ordered In<sub>0.75</sub>Ga<sub>0.25</sub>S (space group R3m) | r2SCAN | electronic permittivity by r2SCAN 6.22